Computed values

| Formula | Space group | System | Method | Remark | Result |
|---|---|---|---|---|---|
| tetragonal PdGa5 | I4/mcm | neutral vacant Ga site (Va_Ga) (9-fold site), 24-atom host supercell | DFT-PBE | doubtful | average DOS within approximately ±0.4 eV of the Fermi level 0.306 states/eV per atom |
| triclinic Ir7Pt | P-1 | substitutional Ga on the Pt site (Ga_Pt), on 1 of 4 sublattice sites | DFT-PBE | - | average DOS within approximately ±0.4 eV of the Fermi level 1.019 states/eV per atom |
| tetragonal Ag2CuAl9 | P4/mmm | neutral B interstitial (B_i), 24-atom host supercell | DFT-PBEsol | doubtful | average DOS within approximately ±0.4 eV of the Fermi level 0.350 states/eV per atom |
| cubic Hf4C3N | Pm-3m | substitutional Y on the Hf site (Y_Hf) (next to 4 C and 2 N), with 12.5% yttrium | DFT (r2SCAN) | - | average DOS within approximately ±0.4 eV of the Fermi level 0.138 states/eV per atom |
| cubic Cu3Ir | Pm-3m | - | DFT (LDA) | - | average DOS within approximately ±0.4 eV of the Fermi level 0.666 states/eV per atom; enthalpy of mixing ΔH_mix with respect to pure Fm-3m iridium and Fm-3m copper 125.6 meV/atom |
| rhombohedral CuBiO3 | R-3c | - | DFT-PBEsol | - | average DOS within approximately ±0.4 eV of the Fermi level 0.628 states/eV per atom |
| Mo2CuNiAl8 | P4/mmm | - | DFT-PBEsol | - | average DOS within approximately ±0.4 eV of the Fermi level 0.197 states/eV per atom; shear modulus (VRH average) 69.42 GPa; aggregate Young's modulus Y (VRH) 173.0 GPa; highest Gamma-point phonon wavenumber of the calculated cell 426.0 1/cm; mixing enthalpy with respect to I4/mmm MoCuAl4 and I4/mmm MoNiAl4 -14.91 meV/atom |
| ZrSnSe4 | Imma | neutral Se-on-Sn antisite, 24-atom cell | DFT-PBE | - | average DOS within approximately ±0.4 eV of the Fermi level 0.250 states/eV per atom |